1. a-SiO2 with 4.1 F atoms/nm², etch step (*O)SiF3 + HF(g) → *OH + SiF4(g) (HF breaking the last Si-O back bond; once the site has reacted with 2 HF), scission of the 1.60 Å bond at the Si with starting bonds Si-F 1.56, 1.57, 1.57 Å and Si-O 1.60 Å, in-plane cell area 1.45 nm²: transition-state theory on RPBE//r2SCAN+rVV10 (remark: r2SCAN+rVV10 missed its lab check on barriers; one patch of a glass that a learned potential made; one site of one small amorphous model; the surface is metastable, as it has a lower form) log10 of the rate of crossing the barrier in s⁻¹ (from the gas at 1 Torr, per free site, 25 °C) -19.8, log10 of the rate of crossing the barrier in s⁻¹ (from the gas at 1 Torr, per free site, 250 °C) -10.5, log10 of the rate of crossing the barrier in s⁻¹ (from the gas at 1 Torr, per free site, 600 °C) -5.4, log10 of the rate constant of crossing the barrier in s⁻¹ (from the adsorbed state, 25 °C) -13.0